DFT results

Crystal & Symmetry & System & Method & Remark & Result \\
\hline
ordered In$_{0.25}$Ga$_{0.25}$Al$_{0.5}$Sb & No. 16 & Cd$_\text{In}$ defect, Cd doping level: 16.7% & PBEsol & - & average DOS within approximately ±0.4 eV of the Fermi level 0.375 states/eV per atom \\
stishovite (silicon(IV) oxide) & No. 136 & (101) facet, film thickness 4.5 Å & PBEsol & - & average nearest-neighbour interatomic distance 1.615 Å; slab thickness d between the centres of the outermost atoms 3.796 Å; shortest nearest-neighbor distance 1.612 Å \\
ordered ZnSi$_{0.75}$Ge$_{0.25}$N$_2$ & No. 1 & - & PET-MAD-S 1.6 (machine-learned potential) & - & heat of formation -0.8 eV atom⁻¹ \\
ordered GeS$_{0.5}$Se$_{0.5}$ & No. 26 & free-standing 2D crystal, 2-layer & PBEsol & - & electron band mass 0.32 m_e \\
CoNiGeSi & No. 4 & - & PET-OMat-S (machine-learned potential) & without LO-TO splitting & highest optical phonon frequency at Γ 386 1/cm \\
MnNiF$_4$ (manganese nickel fluoride) & No. 65 & - & PBE0 & doubtful & theoretical largest gap near E$_F$ 4.982 eV \\
ordered Y$_2$Se$_{0.5}$S$_{0.5}$Te$_2$ & No. 44 & - & LDA & - & lattice parameter a 4.440 Å; unit cell dimension b 19.18 Å; lattice parameter c 7.697 Å; calculated density 4.950 g/cm3; average nearest-neighbour interatomic distance 2.852 Å; shortest nearest-neighbor distance 2.515 Å \\
BaSrTi2O6 & P4/mmm & - & LAK & doubtful: it includes the strain energy of another functional's geometry & heat of formation -3.4 eV atom⁻¹ \\
chalcopyrite MgSnAs$_2$ & - & Al$_\text{Sn}$ defect, 1 out of 8 & PBE & - & lattice parameter a 6.111 Å; lattice parameter c 12.06 Å; mean dopant–neighbour distance over the 4 closest atoms 2.490 Å; ΔV/V (per-atom volumes) -1.485 % \\
SrAlSi (strontium aluminum silicide) & No. 187 & (11-20) facet, film thickness 10.6 Å & MACE-MPA-0 (machine-learned potential) & - & surface energy γ 0.9 J/m² \\
ordered Sn$_{0.25}$Ge$_{0.25}$Si$_{0.5}$O$_2$ & No. 5 & - & vdW-DF2 & - & electron band mass 0.59 m_e \\
In$_2$AlAs$_3$ (indium aluminum arsenide) & No. 8 & - & PBEsol & - & lattice parameter a 7.276 Å; unit cell dimension b 12.62 Å; lattice parameter c 4.202 Å \\
LaMn$_2$Si$_2$ (lanthanum manganese silicide) & No. 139 & (101) facet, film thickness 3.7 Å & PBE & doubtful: it includes the strain energy of another functional's geometry & surface energy γ 1.8 J/m² \\
As$_3$P & No. 166 & - & PBE+D3(BJ) & - & bulk modulus 57 GPa \\
Nb$_2$SC MAX phase (11-20) surface & - & film thickness 8.2 Å & PET-MAD-S 1.6 (machine-learned potential) & - & surface energy γ 2.1 J/m² \\
dinickel boride (101) surface & No. 140 & film thickness 6.4 Å & vdW-DF2 & doubtful: it includes the strain energy of another functional's geometry & surface energy γ 1.6 J/m² \\